Calculated properties

## Cs<sub>2</sub>TlIrF<sub>6</sub> (Fm-3m, no. 225)
r²SCAN results
CBM effective mass: 1.20 m_e

## RbAcS2 (R-3m)
r²SCAN+rVV10 results
CBM effective mass: 0.59 m_e

## LaCr(AsO<sub>4</sub>)<sub>2</sub> (P-3m1, no. 164)
r²SCAN+U results
CBM effective mass: 3.30 m_e

## C18H24MgN2O10 (P-1)
r²SCAN+rVV10 results
CBM effective mass: 10.00 m_e

## RbAgHfS3 (P21/m)
r²SCAN results
CBM effective mass: 0.90 m_e

## BiMg<sub>30</sub>CoO<sub>32</sub> (P4/mmm, no. 123)
r²SCAN+U results
CBM effective mass: 0.59 m_e

## BaSrO<sub>2</sub> (R-3m, no. 166)
r²SCAN results
CBM effective mass: 0.53 m_e

## LaYS<sub>3</sub> (lanthanum yttrium sulfide) (P2<sub>1</sub>/m, no. 11)
r²SCAN+rVV10 results
CBM effective mass: 0.54 m_e

## CaCr3(P2O7)2 (P21/c)
r²SCAN+U results
CBM effective mass: 21.00 m_e

## FeGeO<sub>3</sub> (iron metagermanate) (C2/c, no. 15)
r²SCAN+U results
CBM effective mass: 0.38 m_e

## PmTb<sub>2</sub>HoN<sub>4</sub> (P2/m, no. 10)
r²SCAN results
CBM effective mass: 0.17 m_e

## K<sub>3</sub>Sc<sub>3</sub>ZrSe<sub>8</sub> (R-3m, no. 166)
r²SCAN+rVV10 results
CBM effective mass: 0.89 m_e